First-principles data

| crystal | space group | case | method | remark | result |
|---|---|---|---|---|---|
| cubic Ba2ZrNbO6 | Fm-3m, No. 225 | - | PW91 | doubtful | N(E) within ~0.4 eV of E_F 0.208 states/eV per atom |
| hcp zirconium (11-20) | - | 8.0 Å film | GGA-PBEsol | - | N(E) within ~0.4 eV of E_F 1.394 states/eV per atom |
| orthorhombic NbV3O8 | Pmm2, No. 25 | - | vdW-DF-cx | - | N(E) within ~0.4 eV of E_F 0.332 states/eV per atom; spin polarization around the Fermi energy 68.38 %; maximum local spin moment 1.328 μB |
| fluorite-type PtGa2 | Fm-3m | - | revPBE | doubtful | N(E) within ~0.4 eV of E_F 0.433 states/eV per atom |
| CsCl-type cobalt monosilicide | Pm-3m, No. 221 | - | DFT-LDA | - | N(E) within ~0.4 eV of E_F 0.677 states/eV per atom; spin polarization around the Fermi energy -33.94 %; maximum local spin moment 0.527 μB |
| IrO2 | P42/mnm | - | GGA-PBEsol | - | N(E) within ~0.4 eV of E_F 0.461 states/eV per atom |
| monoclinic Nb4MnC2S4 | P2/m, No. 10 | - | GGA-PBE | - | N(E) within ~0.4 eV of E_F 0.451 states/eV per atom; spin polarization around the Fermi energy -12.54 %; maximum local spin moment 1.649 μB |
| Hf5VC2N4 | Cm | Ta substituting for Hf (site 3 of 5), 1 in 15 | r²SCAN | - | N(E) within ~0.4 eV of E_F 0.238 states/eV per atom; spin polarization around the Fermi energy -3.48 %; net spin magnetic moment per cell 3.416 μB; maximum local spin moment 1.520 μB |
| hexagonal MoTaS4 | P-6m2, No. 187 | neutral vacancy on the S sublattice (next to 3 Mo), 24-atom cell | GGA-PBE | - | N(E) within ~0.4 eV of E_F 0.443 states/eV per atom |
| moncheite (platinum ditelluride) | - | - | rVV10 | - | N(E) within ~0.4 eV of E_F 0.432 states/eV per atom |
| trigonal Be2GaTi3 | P-3m1, No. 164 | - | revPBE | - | N(E) within ~0.4 eV of E_F 0.684 states/eV per atom |
| orthorhombic FeCoPd2 | Pmmm, No. 47 | Cu substitutional on Fe, 1 in 8 | GGA-PBE | - | N(E) within ~0.4 eV of E_F 0.994 states/eV per atom; spin polarization around the Fermi energy -67.60 %; net spin magnetic moment per cell 42.46 μB; maximum local spin moment 3.126 μB |
| Li4Ag2PbBi | R3m | In substituting for Li (next to 4 Ag and 4 Li), 1 in 16 | DFT-LDA | - | N(E) within ~0.4 eV of E_F 0.192 states/eV per atom |
| trigonal Si2CGe | P3m1, No. 156 | neutral Ge-on-C antisite defect (site 2 of 2), 32-atom cell | DFT-LDA | - | N(E) within ~0.4 eV of E_F 0.149 states/eV per atom |
| tetragonal NbRu2Al | P4/mmm, No. 123 | - | WC | - | N(E) within ~0.4 eV of E_F 0.331 states/eV per atom |
| monoclinic Ta3GeSi5 | C2, No. 5 | neutral Si-on-Ta antisite defect (10-fold site), 27-atom cell | r²SCAN+rVV10 | - | N(E) within ~0.4 eV of E_F 0.301 states/eV per atom |
| trigonal SnSi2Ge3 | P3m1, No. 156 | In substitutional on Sn, 1 in 4 | GGA-PBEsol | - | N(E) within ~0.4 eV of E_F 0.103 states/eV per atom |
| trigonal NbWMo2S8 | P3m1, No. 156 | Sb substitutional on Mo (site 2 of 2), 1 in 6 | GFN1-xTB (tight binding) | doubtful: it relaxed to a cell whose proportions differ from the given one's by over 8% | N(E) within ~0.4 eV of E_F 0.366 states/eV per atom |
| FeNi5O6 | C2/m | Li substituting for Ni (site 1 of 3), 1 in 10 | WC | not the ground state | N(E) within ~0.4 eV of E_F 0.675 states/eV per atom; spin polarization around the Fermi energy -42.50 %; net spin magnetic moment per cell 25.89 μB; maximum local spin moment 3.852 μB |
| hexagonal MoSiC2 | P63mc, No. 186 | Nb substitutional on Mo, 25% Nb | DFT-LDA | - | N(E) within ~0.4 eV of E_F 0.437 states/eV per atom |
| trigonal Zr2VN3 | P-3m1, No. 164 | - | GGA-PBEsol | doubtful | N(E) within ~0.4 eV of E_F 0.534 states/eV per atom |
| hexagonal TaV5N6 | P-62m, No. 189 | - | r²SCAN+rVV10 | - | N(E) within ~0.4 eV of E_F 0.306 states/eV per atom |
| orthorhombic ruthenium diboride | - | - | optB88-vdW | - | N(E) within ~0.4 eV of E_F 0.240 states/eV per atom |
| MoN | P63/mmc | - | r²SCAN+SOC | - | N(E) within ~0.4 eV of E_F 0.367 states/eV per atom |
| tetragonal ordered Hf0.8Zr0.2N | I4/mmm, No. 139 | O substitutional on N (next to 2 Hf and 4 Zr), 10% O | r²SCAN | - | N(E) within ~0.4 eV of E_F 0.311 states/eV per atom |
| B2 TiRu | Pm-3m | - | r²SCAN | - | N(E) within ~0.4 eV of E_F 0.240 states/eV per atom |
| η2-AlCu | C2/m | - | GGA-PBEsol | - | N(E) within ~0.4 eV of E_F 0.195 states/eV per atom |
| trigonal PdNiSi | P31m, No. 157 | Ge substitutional on Si (next to 6 Ni and 3 Pd), 1 in 9 | r²SCAN | - | N(E) within ~0.4 eV of E_F 0.268 states/eV per atom |
| HfTi4N5 | R-3m | O substituting for N (site 2 of 3), 20% O | GGA-PBEsol | - | N(E) within ~0.4 eV of E_F 0.422 states/eV per atom |
| rhombohedral VW2N3 | R32, No. 155 | neutral vacancy on the vanadium sublattice, 24-atom cell | RPBE | - | N(E) within ~0.4 eV of E_F 0.323 states/eV per atom |
| orthorhombic HfTiZr2Nb2N6 | Amm2, No. 38 | - | DFT-LDA | - | N(E) within ~0.4 eV of E_F 0.416 states/eV per atom |
| tetragonal Zr2Ir | I4/mcm, No. 140 | - | r²SCAN | - | N(E) within ~0.4 eV of E_F 0.976 states/eV per atom |